DFT results

When rhombohedral CuAlTe<sub>2</sub> in R-3m, no. 166 is calculated with DFT (PBEsol), the elastic constant C13 is 55.05 GPa, the elastic constant C33 is 108.7 GPa, the elastic constant C44 is 33.98 GPa, the Drude plasma energy (mean over directions) is 4.961 eV, the Drude plasma energy (in the basal plane) is 4.899 eV and the Drude plasma energy (along c) is 5.082 eV.
When TaZn in P4/mmm is calculated with HSE06 hybrid DFT, the elastic constant C13 is 117.4 GPa, the elastic constant C33 is 208.2 GPa, the elastic constant C44 is 134.8 GPa, the Poisson's ratio (Hill average) is 0.284, the longitudinal speed of sound in a polycrystal is 4.595 km/s and the transverse speed of sound in a polycrystal is 2.524 km/s.
We ran DFT (PBEsol) on V3Mn in P4/mmm and found that its elastic constant C13 is 144.3 GPa, its elastic constant C33 is 371.3 GPa, its elastic constant C44 is 75.84 GPa, its Poisson's ratio (Hill average) is 0.325, its longitudinal speed of sound in a polycrystal is 7.006 km/s and its transverse speed of sound in a polycrystal is 3.569 km/s.
We ran HSE06 hybrid DFT on tetragonal VSiW in I4mm, no. 107 and found that its elastic constant C13 is 191.7 GPa, its elastic constant C33 is 431.3 GPa, its elastic constant C44 is 92.49 GPa, its Poisson's ratio (Hill average) is 0.319, its longitudinal speed of sound in a polycrystal is 5.989 km/s and its transverse speed of sound in a polycrystal is 3.090 km/s.
We ran rVV10 on trigonal Zn<sub>2</sub>Al<sub>2</sub>Se<sub>5</sub> in P-3m1, no. 164 and found that its elastic constant C13 is 16.82 GPa, its elastic constant C33 is 61.07 GPa, its elastic constant C44 is 12.11 GPa and its Poisson's ratio (Hill average) is 0.291.
We ran DFT (PBEsol) on tetragonal Ba<sub>2</sub>OPo in P4/nmm, no. 129 and found that its elastic constant C13 is 13.12 GPa, its elastic constant C33 is 69.90 GPa, its elastic constant C44 is 9.69 GPa, its Poisson's ratio (Hill average) is 0.304, its longitudinal speed of sound in a polycrystal is 3.017 km/s and its transverse speed of sound in a polycrystal is 1.600 km/s.
When tetragonal ordered AlP<sub>0.2</sub>As<sub>0.8</sub> in I-4, no. 82 is calculated with DFT (PBEsol), the elastic constant C13 is 56.69 GPa, the elastic constant C33 is 111.7 GPa, the elastic constant C44 is 52.95 GPa, the Poisson's ratio (Hill average) is 0.270, the Vickers hardness (empirical estimate) is 6.148 GPa and the longitudinal speed of sound in a polycrystal is 6.112 km/s.
We ran DFT (PBEsol) on tetragonal Sr<sub>3</sub>STe<sub>2</sub> in I4/mmm, no. 139 and found that its elastic constant C13 is 12.27 GPa, its elastic constant C33 is 95.44 GPa, its elastic constant C44 is 17.14 GPa, its Poisson's ratio (Hill average) is 0.240, its longitudinal speed of sound in a polycrystal is 3.946 km/s and its transverse speed of sound in a polycrystal is 2.307 km/s.
When hexagonal IrPd in P-6m2, no. 187 is calculated with HSE06 hybrid DFT, the elastic constant C13 is 223.5 GPa, the elastic constant C33 is 382.5 GPa, the elastic constant C44 is 25.82 GPa, the Poisson's ratio (Hill average) is 0.412, the longitudinal speed of sound in a polycrystal is 4.539 km/s and the transverse speed of sound in a polycrystal is 1.755 km/s.
We ran DFT (PBEsol) on tetragonal Li<sub>2</sub>BaTe<sub>2</sub> in I4/mmm, no. 139 and found that its elastic constant C13 is 19.47 GPa, its elastic constant C33 is 57.15 GPa, its elastic constant C44 is 15.55 GPa, its Poisson's ratio (Hill average) is 0.261, its longitudinal speed of sound in a polycrystal is 3.412 km/s and its transverse speed of sound in a polycrystal is 1.939 km/s.
We ran r2SCAN meta-GGA on BaLa2TiO6 in R3 and found that its elastic constant C13 is 61.13 GPa, its elastic constant C33 is 90.55 GPa, its elastic constant C44 is 29.22 GPa, its Poisson's ratio (Hill average) is 0.343, its longitudinal speed of sound in a polycrystal is 4.946 km/s and its transverse speed of sound in a polycrystal is 2.419 km/s.
We ran DFT (PBEsol) on tetragonal MoGe in P4/nmm, no. 129 and found that its elastic constant C13 is 141.7 GPa, its elastic constant C33 is 296.8 GPa, its elastic constant C44 is 166.4 GPa, its Poisson's ratio (Hill average) is 0.235, its longitudinal speed of sound in a polycrystal is 6.324 km/s and its transverse speed of sound in a polycrystal is 3.724 km/s.
We ran DFT (PBEsol) on rhombohedral RbTlTe in R3m, no. 160 and found that its elastic constant C13 is 12.82 GPa, its elastic constant C33 is 23.63 GPa, its elastic constant C44 is 8.88 GPa, its Poisson's ratio (Hill average) is 0.322, its longitudinal speed of sound in a polycrystal is 1.954 km/s and its transverse speed of sound in a polycrystal is 1.000 km/s.
We ran DFT (PBEsol) on rhombohedral ZnAlPTe in R3m, no. 160 and found that its elastic constant C13 is 36.49 GPa, its elastic constant C33 is 127.5 GPa, its elastic constant C44 is 28.36 GPa, its Poisson's ratio (Hill average) is 0.284, its longitudinal speed of sound in a polycrystal is 5.042 km/s and its transverse speed of sound in a polycrystal is 2.770 km/s.
When SrMg5Bi4 in P-3m1 is calculated with r2SCAN meta-GGA, the elastic constant C13 is 19.76 GPa, the elastic constant C33 is 71.81 GPa, the elastic constant C44 is 15.58 GPa, the Poisson's ratio (Hill average) is 0.300, the longitudinal speed of sound in a polycrystal is 3.299 km/s and the transverse speed of sound in a polycrystal is 1.764 km/s.
We ran DFT (PBEsol) on Mn3Fe2 in P4/mmm and found that its elastic constant C13 is 216.4 GPa, its elastic constant C33 is 294.9 GPa, its elastic constant C44 is 167.3 GPa, its largest spin moment on one atom is 1.747 μB, its Poisson's ratio (Hill average) is 0.319 and its longitudinal speed of sound in a polycrystal is 6.588 km/s.
We ran BEEF-vdW on tetragonal TaPt in P4/mmm, no. 123 and found that its elastic constant C13 is 166.5 GPa, its elastic constant C33 is 405.8 GPa, its elastic constant C44 is 148.3 GPa, its Poisson's ratio (Hill average) is 0.297, its longitudinal speed of sound in a polycrystal is 4.530 km/s and its transverse speed of sound in a polycrystal is 2.434 km/s.
When tetragonal TaZn<sub>2</sub>Si in P4/mmm, no. 123 is calculated with DFT (PBEsol), the elastic constant C13 is 125.2 GPa, the elastic constant C33 is 162.7 GPa, the elastic constant C44 is 74.53 GPa, the Drude plasma energy (mean over directions) is 6.311 eV, the Drude plasma energy (in the basal plane) is 6.743 eV and the Drude plasma energy (along c) is 5.342 eV.
We ran DFT (PBEsol) on tetragonal Cs<sub>2</sub>TaSCl<sub>5</sub> in I4mm, no. 107 and found that its elastic constant C13 is 7.57 GPa, its elastic constant C33 is 16.11 GPa, its elastic constant C44 is 6.29 GPa, its Poisson's ratio (Hill average) is 0.280, its longitudinal speed of sound in a polycrystal is 2.186 km/s and its transverse speed of sound in a polycrystal is 1.208 km/s.
When MgP2 in I4122 is calculated with DFT (PBEsol), the elastic constant C13 is 35.98 GPa, the elastic constant C33 is 102.0 GPa, the elastic constant C44 is 28.85 GPa and the Poisson's ratio (Hill average) is 0.312.
We ran r2SCAN meta-GGA on tetragonal NbPt<sub>2</sub> in I4/mmm, no. 139 and found that its elastic constant C13 is 174.4 GPa, its elastic constant C33 is 464.2 GPa, its elastic constant C44 is 89.48 GPa and its Poisson's ratio (Hill average) is 0.363.
We ran DFT (PBEsol) on tetragonal SrAc<sub>2</sub>S<sub>2</sub>H<sub>4</sub> in I4/mmm, no. 139 and found that its elastic constant C13 is 36.21 GPa, its elastic constant C33 is 76.04 GPa, its elastic constant C44 is 38.94 GPa, its Poisson's ratio (Hill average) is 0.233, its longitudinal speed of sound in a polycrystal is 4.342 km/s and its transverse speed of sound in a polycrystal is 2.562 km/s.
When rhombohedral BaTaN<sub>2</sub> in R-3m, no. 166 is calculated with HSE06 hybrid DFT, the elastic constant C13 is 89.80 GPa, the elastic constant C33 is 344.0 GPa, the elastic constant C44 is 117.4 GPa, the Poisson's ratio (Hill average) is 0.224, the longitudinal speed of sound in a polycrystal is 5.827 km/s and the transverse speed of sound in a polycrystal is 3.476 km/s.
We ran DFT (PBEsol) on rhombohedral BaPd<sub>2</sub>Au in R-3m, no. 166 and found that its elastic constant C13 is 13.94 GPa, its elastic constant C33 is 89.42 GPa, its elastic constant C44 is 6.40 GPa, its Drude plasma energy (mean over directions) is 5.137 eV, its Drude plasma energy (in the basal plane) is 6.021 eV and its Drude plasma energy (along c) is 2.581 eV.
We ran HSE06 hybrid DFT on BaSnWO6 in P312, No. 149 and found that its elastic constant C13 is 46.93 GPa, its elastic constant C33 is 93.61 GPa, its elastic constant C44 is 28.76 GPa, its Poisson's ratio (Hill average) is 0.320, its longitudinal speed of sound in a polycrystal is 4.719 km/s and its transverse speed of sound in a polycrystal is 2.430 km/s.
When rhombohedral KBa<sub>2</sub>TlI<sub>6</sub> in R3, no. 146 is calculated with DFT (PBEsol), the elastic constant C13 is 11.06 GPa, the elastic constant C33 is 12.52 GPa, the elastic constant C44 is 3.43 GPa, the Poisson's ratio (Hill average) is 0.403, the longitudinal speed of sound in a polycrystal is 1.968 km/s and the transverse speed of sound in a polycrystal is 0.794 km/s.
When TaNbSn in I4mm is calculated with DFT (PBEsol), the elastic constant C13 is 114.2 GPa, the elastic constant C33 is 301.5 GPa, the elastic constant C44 is 95.78 GPa, the Drude plasma energy (mean over directions) is 4.135 eV, the Drude plasma energy (in the basal plane) is 3.931 eV and the Drude plasma energy (along c) is 4.516 eV.
When LaGa6AlN8 in P-42m is calculated with DFT (PBEsol), the elastic constant C13 is 136.4 GPa, the elastic constant C33 is 220.8 GPa, the elastic constant C44 is 63.55 GPa, the Poisson's ratio (Hill average) is 0.336, the longitudinal speed of sound in a polycrystal is 6.495 km/s and the transverse speed of sound in a polycrystal is 3.226 km/s.
We ran DFT (PBEsol) on TiPd2Sn in P4/mmm and found that its elastic constant C13 is 116.1 GPa, its elastic constant C33 is 179.0 GPa, its elastic constant C44 is 42.77 GPa, its Drude plasma energy (mean over directions) is 4.181 eV, its Drude plasma energy (in the basal plane) is 4.738 eV and its Drude plasma energy (along c) is 2.749 eV.
When tetragonal Al<sub>6</sub>PAs<sub>5</sub> in P-4m2, no. 115 is calculated with DFT (PBEsol), the elastic constant C13 is 56.26 GPa, the elastic constant C33 is 110.7 GPa, the elastic constant C44 is 52.54 GPa, the Poisson's ratio (Hill average) is 0.270, the Vickers hardness (empirical estimate) is 6.119 GPa and the longitudinal speed of sound in a polycrystal is 6.060 km/s.
When Mg4ZnSe5 in R3m is calculated with DFT (PBEsol), the elastic constant C13 is 34.28 GPa, the elastic constant C33 is 85.15 GPa, the elastic constant C44 is 13.68 GPa, the Poisson's ratio (Hill average) is 0.352, the longitudinal speed of sound in a polycrystal is 4.468 km/s and the transverse speed of sound in a polycrystal is 2.136 km/s.
We ran DFT-LDA on NaTaO2 in P63/mmc and found that its elastic constant C13 is 68.21 GPa, its elastic constant C33 is 276.3 GPa, its elastic constant C44 is 90.57 GPa, its Poisson's ratio (Hill average) is 0.221, its longitudinal speed of sound in a polycrystal is 6.063 km/s and its transverse speed of sound in a polycrystal is 3.627 km/s.